Calculated properties

a parallel bilayer of PtSe2 on HfS2 in AbC BcA stacking, sites lettered from the bottom, anions in capitals, strained to a common lattice / DFT (LDA) (remark: not checked against measurements) / theoretical bandgap 0.47 eV
Al,Ga-codoped polar orthorhombic (Pca2_1) ZrO2 with Al on 6.25% and Ga on 6.25% of the cation sites and compensating vacancies on 3.12% of the O sites, zero stress, one Zr28Al2Ga2O62 SQS supercell, best unconstrained minimum-energy path found for switching 32 f.u. / HSE06 on r²SCAN+rVV10 geometries (remark: the polar phase is strongly distorted; the saddle is unconfirmed) / theoretical bandgap (at the transition state) 5.16 eV
Ca/Zr co-doped rocksalt AlN with 16.7% Ca and 16.7% Zr on the cation sites, fully relaxed, single Al32Ca8Zr8N48 SQS / r²SCAN+rVV10 (remark: the same calculation in HSE06 missed its lab check) / theoretical bandgap (counting any defect levels) 1.83 eV
Pca2₁ Hf0.5Zr0.5O2 with 6.25% Y on cation sites, compensated by vacancies on 1.56% of O sites, film constrained in plane to the (111) net of the polar phase, biaxially strained by 0%, own lowest-energy orientation, alloy modeled by one Hf15Zr15Y2O63 SQS / r²SCAN+rVV10 (remark: not checked against measurements) / theoretical bandgap (counting any defect levels) 3.79 eV